Simulation summary

AM05+SOC predicts that GePb2Si2C4Sn [P1] (remark: doubtful: it includes the strain energy of another functional's geometry) has an enthalpy of mixing ΔH_mix from the I-4 end members GeSi4C4Sn and GePb4C4Sn of 25.61 meV/atom.